Computed values

At the r²SCAN+rVV10 level, lanthanum and tantalum co-doped tetragonal-phase ZrO2 (P42/nmc), at 6.25% and 6.25% of cation sites, respectively (in-plane lattice fixed to the polar phase's (001) plane at -2% biaxial strain, most stable orientation of this phase, one Zr28La2Ta2O64 special quasirandom structure) shows an effective coordination number (ECN) of La of 7.9, a mean La bond length of 2.408 angstrom, an effective coordination number (ECN) of Zr of 6.6, a mean Zr bond length of 2.147 angstrom, an effective coordination number (ECN) of Ta of 4.6 and a mean Ta bond length of 1.939 angstrom. At the r²SCAN+rVV10 level, Sr2TiO4 in the Ruddlesden-Popper structure with lanthanum on strontium sites and scandium on titanium sites (1 La and 1 Sc in 4 formula units) (lowest-energy config. found, stress σ = 0, s.g. P1) (remark: not checked against measurements) shows an ECN of La of 7.1, a maximum displacement d_max of La from its ideal site of 0.15 angstrom, a mean titanium–ligand distance of 1.951 angstrom, a shortest nearest-neighbour bond length at Ti sites of 1.897 angstrom, an ECN of Ti of 5.8 and a maximum displacement d_max of Ti from its ideal site of 0.07 angstrom. At the r²SCAN+rVV10 level, polar orthorhombic (Pca2_1) ZrO2, La on 12.5% of cation sites, Ti on 6.25% of cation sites, compensating O vacancies on 3.12% of O sites (zero pressure, one Zr26La4Ti2O62 SQS) (remark: the polar phase is strongly distorted) shows an effective coordination number (ECN) of La of 7.4, a mean La bond length of 2.429 angstrom, an effective coordination number (ECN) of Zr of 6.5, a mean Zr bond length of 2.143 angstrom, an effective coordination number (ECN) of Ti of 5.1 and a mean Ti bond length of 1.949 angstrom. According to r²SCAN+rVV10, monoclinic (P21/c) Hf0.5Zr0.5O2 with La on 12.5% and Ce on 6.25% of cation sites and compensating vacancies on 3.12% of O sites (zero pressure, one Hf13Zr13La4Ce2O62 SQS) has an effective coordination number (ECN) of La of 6.7, a mean La bond length of 2.398 angstrom, an effective coordination number (ECN) of Hf of 6.4, a mean Hf bond length of 2.123 angstrom, an effective coordination number (ECN) of Zr of 6.5 and a mean Zr bond length of 2.144 angstrom. At the r²SCAN+rVV10 level, La,Ce-codoped t-ZrO2 (P42/nmc) with 12.5% La and 6.25% Ce on the cation sublattice and 3.12% of O sites vacant for charge compensation (zero pressure, one Zr26La4Ce2O62 SQS) (remark: the tetragonal cell is distorted, and is tetragonal only on average) shows an effective coordination number (ECN) of La of 7.6, a mean La bond length of 2.446 angstrom, an effective coordination number (ECN) of Zr of 6.6, a mean Zr bond length of 2.155 angstrom, an effective coordination number (ECN) of Ce of 7.3 and a mean Ce bond length of 2.310 angstrom. According to r²SCAN+rVV10, lanthanum and molybdenum co-doped tetragonal-phase ZrO2 (P42/nmc), at 6.25% and 3.12% of cation sites, respectively (zero pressure, one Zr29La2MoO64 SQS) has an effective coordination number (ECN) of La of 7.9, a mean La bond length of 2.415 angstrom, an effective coordination number (ECN) of Zr of 6.7, a mean Zr bond length of 2.155 angstrom, an effective coordination number (ECN) of Mo of 4.1 and a mean Mo bond length of 1.805 angstrom. According to r²SCAN+rVV10, the non-polar Pbcn phase of HfO2 with 6.25% of the cations replaced by La and 1.56% of the O sites vacant for charge compensation (zero pressure, one Hf30La2O63 SQS) has an effective coordination number (ECN) of La of 6.0, a mean La bond length of 2.380 angstrom, an effective coordination number (ECN) of Hf of 5.7, a mean Hf bond length of 2.080 angstrom, an effective coordination number (ECN) of O of 2.8 and a mean O bond length of 2.085 angstrom. At the r²SCAN+rVV10 level, polar orthorhombic (Pca21) ZrO2 with La on 6.25% of the cation sites, Ga on 6.25% of the cation sites and compensating vacancies on 3.12% of the O sites (stress-free, one quasi-random Zr28La2Ga2O62 cell) (remark: the polar phase is strongly distorted) shows an effective coordination number (ECN) of La of 7.3, a mean La bond length of 2.427 angstrom, an effective coordination number (ECN) of Zr of 6.3, a mean Zr bond length of 2.134 angstrom, an effective coordination number (ECN) of Ga of 4.6 and a mean Ga bond length of 1.940 angstrom. According to r²SCAN+rVV10, polar orthorhombic Hf0.5Zr0.5O2 (space group 29) with cation-site La at 6.25% and compensating O vacancies on 1.56% of the O sublattice (in-plane lattice fixed to the polar phase's (111) plane at +1% biaxial strain, most stable orientation of this phase, one Hf15Zr15La2O63 special quasirandom structure) has an effective coordination number (ECN) of La of 6.6, a mean La bond length of 2.402 angstrom, an effective coordination number (ECN) of Hf of 6.7, a mean Hf bond length of 2.138 angstrom, an effective coordination number (ECN) of Zr of 6.5 and a mean Zr bond length of 2.146 angstrom. According to r²SCAN+rVV10, polar orthorhombic (Pca2_1) Hf0.5Zr0.5O2, La on 6.25% of cation sites, Ga on 6.25% of cation sites, compensating O vacancies on 3.12% of O sites (zero pressure, one Hf14Zr14La2Ga2O62 SQS) has an effective coordination number (ECN) of La of 6.7, a mean La bond length of 2.418 angstrom, an effective coordination number (ECN) of Hf of 6.6, a mean Hf bond length of 2.124 angstrom, an effective coordination number (ECN) of Zr of 6.6 and a mean Zr bond length of 2.142 angstrom. At the r²SCAN+rVV10 level, Ruddlesden-Popper Sr2TiO4 with 2 La for Sr and 2 Sc for Ti in 4 formula units (lowest arrangement found, stress-free, space group Pc) (remark: not checked against measurements) shows an ECN of La of 6.8, a maximum displacement d_max of La from its ideal site of 0.14 angstrom, a mean titanium–ligand distance of 1.947 angstrom, a shortest nearest-neighbour bond length at Ti sites of 1.920 angstrom, an ECN of Ti of 5.8 and a maximum displacement d_max of Ti from its ideal site of 0.08 angstrom. According to r²SCAN+rVV10, the tetragonal (P42/nmc) phase of HfO2 doped with La on 6.25% of cation sites, with 1.56% of the O sites vacant for charge compensation (in-plane lattice fixed to the polar phase's (111) plane at +2% biaxial strain, most stable orientation of this phase, one Hf30La2O63 special quasirandom structure) (remark: the tetragonal cell is distorted, and is tetragonal only on average) has an effective coordination number (ECN) of La of 7.6, a mean La bond length of 2.444 angstrom, an effective coordination number (ECN) of Hf of 6.5, a mean Hf bond length of 2.132 angstrom, an effective coordination number (ECN) of O of 3.3 and a mean O bond length of 2.143 angstrom. According to r²SCAN+rVV10, a perovskite SrTiO3/LaScO3 (111) superlattice (repeated bilayer of 1 and 1 cation planes, free of stress, monoclinic space group Pc) (remark: not checked against measurements) has an ECN of La of 7.6, a maximum displacement d_max of La from its ideal site of 0.19 angstrom, a mean scandium–ligand distance of 2.084 angstrom, a shortest nearest-neighbour bond length at Sc sites of 2.079 angstrom, an ECN of Sc of 6 and a maximum displacement d_max of Sc from its ideal site of 0.02 angstrom. According to r²SCAN+rVV10, La,Ge-codoped t-Hf0.5Zr0.5O2 (P42/nmc) with 12.5% La and 6.25% Ge on the cation sublattice and 3.12% of O sites vacant for charge compensation (zero pressure, one Hf13Zr13La4Ge2O62 SQS) (remark: the tetragonal cell is distorted, and is tetragonal only on average; the atoms moved further after the cell was relaxed, which leaves some stress) has an effective coordination number (ECN) of La of 7.6, a mean La bond length of 2.444 angstrom, an effective coordination number (ECN) of Hf of 6.5, a mean Hf bond length of 2.128 angstrom, an effective coordination number (ECN) of Zr of 6.4 and a mean Zr bond length of 2.138 angstrom. According to r²SCAN+rVV10, the tetragonal (P42/nmc) phase of Hf0.5Zr0.5O2 doped with La on 18.8% of cation sites, with 4.69% of the O sites vacant for charge compensation (zero pressure, one Hf13Zr13La6O61 SQS) (remark: the tetragonal cell is distorted, and is tetragonal only on average; nearer to cubic than to tetragonal) has an effective coordination number (ECN) of La of 7.6, a mean La bond length of 2.454 angstrom, an effective coordination number (ECN) of Hf of 6.6, a mean Hf bond length of 2.132 angstrom, an effective coordination number (ECN) of Zr of 6.5 and a mean Zr bond length of 2.154 angstrom. According to r²SCAN+rVV10, Hf0.5Zr0.5O2:(La,F) in the polar Pca2₁ phase, 3.12% cation-site La and 1.56% anion-site F (zero pressure, one Zr16Hf15LaO63F SQS) has an effective coordination number (ECN) of La of 7.0, a mean La bond length of 2.358 angstrom, an effective coordination number (ECN) of Hf of 6.8, a mean Hf bond length of 2.135 angstrom, an effective coordination number (ECN) of Zr of 6.7 and a mean Zr bond length of 2.146 angstrom. At the r²SCAN+rVV10 level, tetragonal (P42/nmc) HfO2 with La on 6.25% of the cation sites, Al on 6.25% of the cation sites and compensating vacancies on 3.12% of the O sites (stress-free, one quasi-random Hf28La2Al2O62 cell) (remark: the tetragonal cell is distorted, and is tetragonal only on average) shows an effective coordination number (ECN) of La of 7.6, a mean La bond length of 2.469 angstrom, an effective coordination number (ECN) of Hf of 6.6, a mean Hf bond length of 2.128 angstrom, an effective coordination number (ECN) of Al of 4.0 and a mean Al bond length of 1.799 angstrom. According to r²SCAN+rVV10, La/Nb co-substituted ZrO2 (monoclinic, P21/c) with cation fractions of 12.5% and 12.5%, respectively (zero pressure, one Zr24La4Nb4O64 SQS) has an effective coordination number (ECN) of La of 6.6, a mean La bond length of 2.358 angstrom, an effective coordination number (ECN) of Zr of 6.7, a mean Zr bond length of 2.149 angstrom, an effective coordination number (ECN) of Nb of 6.3 and a mean Nb bond length of 2.042 angstrom. According to r²SCAN+rVV10, polar orthorhombic (Pca21) HfO2 with La on 12.5% of the cation sites and Ta on 12.5% of the cation sites (zero pressure, one Hf24La4Ta4O64 SQS) (remark: the polar phase is strongly distorted) has an effective coordination number (ECN) of La of 7.1, a mean La bond length of 2.396 angstrom, an effective coordination number (ECN) of Hf of 6.4, a mean Hf bond length of 2.127 angstrom, an effective coordination number (ECN) of Ta of 5.6 and a mean Ta bond length of 1.981 angstrom. According to r²SCAN+rVV10, the antipolar Pbca phase of HfO2 with La and Ta substituted on 3.12% and 3.12% of the cation sites, respectively (zero pressure, one Hf30LaTaO64 SQS) has an effective coordination number (ECN) of La of 6.9, a mean La bond length of 2.366 angstrom, an effective coordination number (ECN) of Hf of 6.8, a mean Hf bond length of 2.135 angstrom, an effective coordination number (ECN) of Ta of 6.7 and a mean Ta bond length of 2.049 angstrom. According to r²SCAN+rVV10, the tetragonal (P42/nmc) phase of ZrO2 with cation-site La on 3.12% of cation sites and anion-site F on 1.56% of anion sites (zero pressure, one Zr31LaO63F SQS) has an effective coordination number (ECN) of La of 7.8, a mean La bond length of 2.404 angstrom, an effective coordination number (ECN) of Zr of 6.6, a mean Zr bond length of 2.153 angstrom, an effective coordination number (ECN) of O of 3.3 and a mean O bond length of 2.157 angstrom. At the r²SCAN+rVV10 level, La/W co-substituted ZrO2 (monoclinic, P21/c) with cation fractions of 6.25% and 3.12%, respectively (zero pressure, one Zr29La2WO64 SQS) shows an effective coordination number (ECN) of La of 6.7, a mean La bond length of 2.359 angstrom, an effective coordination number (ECN) of Zr of 6.7, a mean Zr bond length of 2.145 angstrom, an effective coordination number (ECN) of W of 5.9 and a mean W bond length of 1.957 angstrom. According to r²SCAN+rVV10, La,Y-codoped t-ZrO2 (P42/nmc) with 3.12% La and 3.12% Y on the cation sublattice and 1.56% of O sites vacant for charge compensation (zero pressure, one Zr30LaYO63 SQS) has an effective coordination number (ECN) of La of 7.5, a mean La bond length of 2.438 angstrom, an effective coordination number (ECN) of Zr of 6.6, a mean Zr bond length of 2.153 angstrom, an effective coordination number (ECN) of Y of 7.7 and a mean Y bond length of 2.324 angstrom. According to r²SCAN+rVV10, antipolar orthorhombic (Pbca) Hf0.5Zr0.5O2 with La on 6.25% of the cation sites and F on 3.12% of the anion sites (stress-free, one quasi-random Hf15Zr15La2O62F2 cell) has an effective coordination number (ECN) of La of 7.0, a mean La bond length of 2.371 angstrom, an effective coordination number (ECN) of Hf of 6.8, a mean Hf bond length of 2.140 angstrom, an effective coordination number (ECN) of Zr of 6.8 and a mean Zr bond length of 2.149 angstrom. At the r²SCAN+rVV10 level, rutile TiO2 with 2 Ti replaced by La and 2 O by Cl in a supercell of 8 formula units (lowest-energy config. found, stress σ = 0, s.g. P1) (remark: not checked against measurements; the rutile cell is probably only metastable; the rutile cell is partly reconstructed) shows an ECN of La of 5.2, a maximum displacement d_max of La from its ideal site of 0.83 angstrom, a maximum displacement d_max of O from its ideal site of 0.72 angstrom and a maximum displacement d_max of Cl from its ideal site of 0.36 angstrom. At the r²SCAN+rVV10 level, polar orthorhombic ZrO2 (space group 29) with cation-site La at 6.25% and compensating O vacancies on 1.56% of the O sublattice ((111) layer biaxially strained by 0%, one Zr30La2O63 quasirandom cell, no configurational averaging) shows an effective coordination number (ECN) of La of 6.6, a mean La bond length of 2.396 angstrom, an effective coordination number (ECN) of Zr of 6.6, a mean Zr bond length of 2.144 angstrom, an effective coordination number (ECN) of O of 3.3 and a mean O bond length of 2.149 angstrom. At the r²SCAN+rVV10 level, the nonpolar Pbcn phase of HfO2 with 12.5% cation-site La and 6.25% anion-site F substitution (zero pressure, one Hf28La4O60F4 SQS) shows an effective coordination number (ECN) of La of 6.5, a mean La bond length of 2.396 angstrom, an effective coordination number (ECN) of Hf of 5.8, a mean Hf bond length of 2.086 angstrom, an effective coordination number (ECN) of O of 2.8 and a mean O bond length of 2.094 angstrom. According to r²SCAN+rVV10, lanthanum and niobium co-doped tetragonal-phase HfO2 (P42/nmc), at 6.25% and 6.25% of cation sites, respectively (in-plane lattice fixed to the polar phase's (001) plane at 0% biaxial strain, most stable orientation of this phase, one Hf28La2Nb2O64 special quasirandom structure) (remark: the tetragonal cell is distorted, and is tetragonal only on average) has an effective coordination number (ECN) of La of 7.7, a mean La bond length of 2.411 angstrom, an effective coordination number (ECN) of Hf of 6.5, a mean Hf bond length of 2.130 angstrom, an effective coordination number (ECN) of Nb of 4.6 and a mean Nb bond length of 1.933 angstrom. At the r²SCAN+rVV10 level, La,Al-codoped t-HfO2 (P42/nmc) with 3.12% La and 3.12% Al on the cation sublattice and 1.56% of O sites vacant for charge compensation (zero pressure, one Hf30LaAlO63 SQS) (remark: the tetragonal cell is distorted, and is tetragonal only on average) shows an effective coordination number (ECN) of La of 8.9, a mean La bond length of 2.516 angstrom, an effective coordination number (ECN) of Hf of 6.7, a mean Hf bond length of 2.134 angstrom, an effective coordination number (ECN) of Al of 4.5 and a mean Al bond length of 1.861 angstrom. At the r²SCAN+rVV10 level, monoclinic (P21/c) ZrO2 with La on 6.25% of the cation sites, Al on 6.25% of the cation sites and compensating vacancies on 3.12% of the O sites (stress-free, one quasi-random Zr28La2Al2O62 cell) shows an effective coordination number (ECN) of La of 6.7, a mean La bond length of 2.389 angstrom, an effective coordination number (ECN) of Zr of 6.5, a mean Zr bond length of 2.136 angstrom, an effective coordination number (ECN) of Al of 5.3 and a mean Al bond length of 1.917 angstrom. At the r²SCAN+rVV10 level, La/Ta co-substituted Hf0.5Zr0.5O2 (monoclinic, P21/c) with cation fractions of 12.5% and 12.5%, respectively (zero pressure, one Hf12Zr12La4Ta4O64 SQS) shows an effective coordination number (ECN) of La of 6.6, a mean La bond length of 2.354 angstrom, an effective coordination number (ECN) of Hf of 6.7, a mean Hf bond length of 2.137 angstrom, an effective coordination number (ECN) of Zr of 6.6 and a mean Zr bond length of 2.147 angstrom. At the r²SCAN+rVV10 level, La/Ge co-doped ZrO2 (12.5/6.25 cat.%, antipolar o-phase, Pbca) with 3.12% of its O sites vacant for charge balance (zero pressure, one Zr26La4Ge2O62 SQS) (remark: the antipolar phase is strongly distorted) shows an effective coordination number (ECN) of La of 7.2, a mean La bond length of 2.434 angstrom, an effective coordination number (ECN) of Zr of 6.4, a mean Zr bond length of 2.141 angstrom, an effective coordination number (ECN) of Ge of 4.1 and a mean Ge bond length of 1.809 angstrom.